First-principles data

compound & space group & theory & result & observed \\
\hline
Au2Ga2SeS3 & C2 & r2SCAN shifted to the HSE06 gap & long-wavelength index of refraction 2.68; clamped-ion dielectric permittivity ε(∞) 7.19; refractive index n (λ = 589 nm) 2.91; long-wavelength refractive-index anisotropy 0.430; optical anisotropy Δn (589 nm) 0.523; threshold energy for direct absorption of 1 per micrometer 2.67 eV & - \\
KNi(N₂HS₂)(CN)₂ & No. 14 & r2SCAN+rVV10 shifted to the HSE06 gap & long-wavelength index of refraction 1.96; clamped-ion dielectric permittivity ε(∞) 3.86; refractive index n (λ = 589 nm) 2.16; long-wavelength refractive-index anisotropy 0.545; optical anisotropy Δn (589 nm) 0.843; threshold energy for direct absorption of 1 per micrometer 2.47 eV & - \\
NbSBr₃ & No. 15 & r2SCAN+rVV10 shifted to the HSE06 gap & long-wavelength index of refraction 2.39; clamped-ion dielectric permittivity ε(∞) 5.72; refractive index n (λ = 589 nm) 2.68; long-wavelength refractive-index anisotropy 0.372; optical anisotropy Δn (589 nm) 0.604; threshold energy for direct absorption of 1 per micrometer 2.04 eV & - \\
NpScK₂S₄ & No. 10 & r2SCAN+rVV10 shifted to the HSE06 gap & long-wavelength index of refraction 2.45; clamped-ion dielectric permittivity ε(∞) 5.99; refractive index n (λ = 589 nm) 2.86; long-wavelength refractive-index anisotropy 0.541; optical anisotropy Δn (589 nm) 1.018; threshold energy for direct absorption of 1 per micrometer 1.26 eV & - \\
NpCdSr₂O₆ & No. 14 & r2SCAN shifted to the HSE06 gap & long-wavelength index of refraction 2.03; clamped-ion dielectric permittivity ε(∞) 4.10; refractive index n (λ = 589 nm) 2.08; long-wavelength refractive-index anisotropy 0.016; optical anisotropy Δn (589 nm) 0.017; Abbe coefficient 27 & - \\
Na₃TlP₂O₈ & No. 12 & r2SCAN shifted to the HSE06 gap & long-wavelength index of refraction 1.71; clamped-ion dielectric permittivity ε(∞) 2.91; refractive index n (λ = 589 nm) 1.74; long-wavelength refractive-index anisotropy 0.058; optical anisotropy Δn (589 nm) 0.069; Abbe coefficient 32 & - \\
C₁₆H₁₂CdCl₂N₄O₂ & No. 15 & r2SCAN+rVV10 shifted to the HSE06 gap & long-wavelength index of refraction 1.86; clamped-ion dielectric permittivity ε(∞) 3.45; refractive index n (λ = 589 nm) 1.92; long-wavelength refractive-index anisotropy 0.387; optical anisotropy Δn (589 nm) 0.452; Abbe coefficient 18 & - \\
NH₄SnSO₄F & No. 14 & r2SCAN+rVV10 shifted to the HSE06 gap & long-wavelength index of refraction 1.68; clamped-ion dielectric permittivity ε(∞) 2.83; refractive index n (λ = 589 nm) 1.71; long-wavelength refractive-index anisotropy 0.050; optical anisotropy Δn (589 nm) 0.059; Abbe coefficient 37 & - \\
CaC2-type strontium carbide & - & r2SCAN shifted to the HSE06 gap & long-wavelength index of refraction 1.85; clamped-ion dielectric permittivity ε(∞) 3.42; refractive index n (λ = 589 nm) 1.90; long-wavelength refractive-index anisotropy 0.251; optical anisotropy Δn (589 nm) 0.290; Abbe coefficient 25 & - \\
cesium heptafluorotungstate(VI) & No. 205 & r2SCAN shifted to the HSE06 gap & long-wavelength index of refraction 1.56; clamped-ion dielectric permittivity ε(∞) 2.44; refractive index n (λ = 589 nm) 1.58; Abbe coefficient 56; threshold energy for direct absorption of 1 per micrometer 6.47 eV; calculated absorption onset energy minus bandgap 0.01 eV & - \\
BeCdTe₂ & No. 33 & r2SCAN shifted to the HSE06 gap with spin–orbit coupling & long-wavelength index of refraction 2.66; clamped-ion dielectric permittivity ε(∞) 7.08; refractive index n (λ = 589 nm) 2.89; long-wavelength refractive-index anisotropy 0.054; optical anisotropy Δn (589 nm) 0.078; threshold energy for direct absorption of 1 per micrometer 2.67 eV & - \\
antimony tetroxide & No. 52 & r2SCAN shifted to the HSE06 gap & long-wavelength index of refraction 2.13; clamped-ion dielectric permittivity ε(∞) 4.54; refractive index n (λ = 589 nm) 2.20; long-wavelength refractive-index anisotropy 0.102; optical anisotropy Δn (589 nm) 0.115; Abbe coefficient 21 & SbO2 (phase not stated): refractive index 2 (at 589 nm, 298 K) \\
Li2Cd2SbP & R3m & r2SCAN shifted to the HSE06 gap & long-wavelength index of refraction 3.34; clamped-ion dielectric permittivity ε(∞) 11.2; refractive index n (λ = 589 nm) 3.78; long-wavelength refractive-index anisotropy 0.043; optical anisotropy Δn (589 nm) 0.191; threshold energy for direct absorption of 1 per micrometer 0.50 eV & - \\
BiCaNaCl₆ & No. 163 & r2SCAN+rVV10 shifted to the HSE06 gap & long-wavelength index of refraction 1.85; clamped-ion dielectric permittivity ε(∞) 3.44; refractive index n (λ = 589 nm) 1.90; long-wavelength refractive-index anisotropy 0.040; optical anisotropy Δn (589 nm) 0.043; Abbe coefficient 24 & - \\
Rb2ZrBr8 & C2/m & r2SCAN+rVV10 shifted to the HSE06 gap & long-wavelength index of refraction 1.90; clamped-ion dielectric permittivity ε(∞) 3.61; refractive index n (λ = 589 nm) 2.03; long-wavelength refractive-index anisotropy 0.481; optical anisotropy Δn (589 nm) 0.668; threshold energy for direct absorption of 1 per micrometer 3.20 eV & - \\
Rb2CuMnS4 & Fddd & r2SCAN+rVV10 shifted to the HSE06 gap & long-wavelength index of refraction 2.89; clamped-ion dielectric permittivity ε(∞) 8.37; refractive index n (λ = 589 nm) 2.21; long-wavelength refractive-index anisotropy 0.844; optical anisotropy Δn (589 nm) 0.386; threshold energy for direct absorption of 1 per micrometer 0.83 eV & - \\
Au₃K₂CsP₂ & No. 166 & r2SCAN+rVV10 shifted to the HSE06 gap & long-wavelength index of refraction 2.85; clamped-ion dielectric permittivity ε(∞) 8.11; refractive index n (λ = 589 nm) 3.72; long-wavelength refractive-index anisotropy 0.301; optical anisotropy Δn (589 nm) 0.962; threshold energy for direct absorption of 1 per micrometer 1.70 eV & - \\
KCoAu₃C₆N₆ & No. 149 & r2SCAN shifted to the HSE06 gap & long-wavelength index of refraction 1.91; clamped-ion dielectric permittivity ε(∞) 3.64; refractive index n (λ = 589 nm) 1.98; long-wavelength refractive-index anisotropy 0.108; optical anisotropy Δn (589 nm) 0.084; Abbe coefficient 15 & - \\
NbGaCa₄O₈ & No. 14 & r2SCAN shifted to the HSE06 gap & long-wavelength index of refraction 1.91; clamped-ion dielectric permittivity ε(∞) 3.63; refractive index n (λ = 589 nm) 1.94; long-wavelength refractive-index anisotropy 0.005; optical anisotropy Δn (589 nm) 0.004; Abbe coefficient 34 & - \\
CsPdS₂O₈ & No. 2 & r2SCAN shifted to the HSE06 gap & long-wavelength index of refraction 2.36; clamped-ion dielectric permittivity ε(∞) 5.56; refractive index n (λ = 589 nm) 1.50; long-wavelength refractive-index anisotropy 1.171; optical anisotropy Δn (589 nm) 2.013; threshold energy for direct absorption of 1 per micrometer 1.28 eV & - \\
Cs2USeBr5 & I4mm & r2SCAN+U shifted to the HSE06 gap & long-wavelength index of refraction 1.93; clamped-ion dielectric permittivity ε(∞) 3.71; refractive index n (λ = 589 nm) 2.06; long-wavelength refractive-index anisotropy 0.170; optical anisotropy Δn (589 nm) 0.281; threshold energy for direct absorption of 1 per micrometer 2.45 eV & - \\
CaPb2SnCl8 & P2/m & r2SCAN shifted to the HSE06 gap with spin–orbit coupling & long-wavelength index of refraction 2.00; clamped-ion dielectric permittivity ε(∞) 4.01; refractive index n (λ = 589 nm) 2.09; long-wavelength refractive-index anisotropy 0.044; optical anisotropy Δn (589 nm) 0.037; Abbe coefficient 15 & - \\
C17H12ClNO & P-1 & r2SCAN+rVV10 shifted to the HSE06 gap & long-wavelength index of refraction 1.88; clamped-ion dielectric permittivity ε(∞) 3.55; refractive index n (λ = 589 nm) 1.97; long-wavelength refractive-index anisotropy 0.500; optical anisotropy Δn (589 nm) 0.598; Abbe coefficient 12 & - \\
Na2Ce2US6 & C2/m & r2SCAN+rVV10 shifted to the HSE06 gap & long-wavelength index of refraction 2.16; clamped-ion dielectric permittivity ε(∞) 4.64; refractive index n (λ = 589 nm) 2.25; long-wavelength refractive-index anisotropy 0.198; optical anisotropy Δn (589 nm) 0.242; threshold energy for direct absorption of 1 per micrometer 2.75 eV & - \\
hafnium oxysulfide & No. 129 & r2SCAN shifted to the HSE06 gap & long-wavelength index of refraction 2.82; clamped-ion dielectric permittivity ε(∞) 7.95; refractive index n (λ = 589 nm) 2.99; long-wavelength refractive-index anisotropy 0.051; optical anisotropy Δn (589 nm) 0.079; threshold energy for direct absorption of 1 per micrometer 2.81 eV & - \\
FrCm(SO₄)₂ & No. 147 & r2SCAN shifted to the HSE06 gap & long-wavelength index of refraction 1.55; clamped-ion dielectric permittivity ε(∞) 2.40; refractive index n (λ = 589 nm) 1.56; long-wavelength refractive-index anisotropy 0.013; optical anisotropy Δn (589 nm) 0.014; Abbe coefficient 83 & - \\
scandium tellurite & No. 176 & r2SCAN shifted to the HSE06 gap & long-wavelength index of refraction 1.89; clamped-ion dielectric permittivity ε(∞) 3.57; refractive index n (λ = 589 nm) 1.93; long-wavelength refractive-index anisotropy 0.054; optical anisotropy Δn (589 nm) 0.057; Abbe coefficient 30 & - \\
Tm₆TeO₁₂ & No. 148 & r2SCAN shifted to the HSE06 gap & long-wavelength index of refraction 1.91; clamped-ion dielectric permittivity ε(∞) 3.63; refractive index n (λ = 589 nm) 1.93; long-wavelength refractive-index anisotropy 0.024; optical anisotropy Δn (589 nm) 0.025; Abbe coefficient 49 & - \\
ZrInAgTe₃ & No. 11 & r2SCAN shifted to the HSE06 gap with spin–orbit coupling & long-wavelength index of refraction 4.58; clamped-ion dielectric permittivity ε(∞) 21.0; refractive index n (λ = 589 nm) 3.85; long-wavelength refractive-index anisotropy 0.948; optical anisotropy Δn (589 nm) 0.219; threshold energy for direct absorption of 1 per micrometer 0.32 eV & - \\
GdLaCl₃ & No. 12 & r2SCAN+rVV10 shifted to the HSE06 gap & long-wavelength index of refraction 2.88; clamped-ion dielectric permittivity ε(∞) 8.31; refractive index n (λ = 589 nm) 2.32; long-wavelength refractive-index anisotropy 0.169; optical anisotropy Δn (589 nm) 0.747; threshold energy for direct absorption of 1 per micrometer 0.92 eV & - \\
VCoO₃ & No. 2 & r2SCAN+U shifted to the HSE06 gap & long-wavelength index of refraction 2.37; clamped-ion dielectric permittivity ε(∞) 5.62; refractive index n (λ = 589 nm) 2.50; long-wavelength refractive-index anisotropy 0.277; optical anisotropy Δn (589 nm) 0.330; Abbe coefficient 11 & - \\
CuSr₂LiN₂ & No. 136 & r2SCAN shifted to the HSE06 gap & long-wavelength index of refraction 2.48; clamped-ion dielectric permittivity ε(∞) 6.15; refractive index n (λ = 589 nm) 2.81; long-wavelength refractive-index anisotropy 0.060; optical anisotropy Δn (589 nm) 0.038; threshold energy for direct absorption of 1 per micrometer 1.61 eV & - \\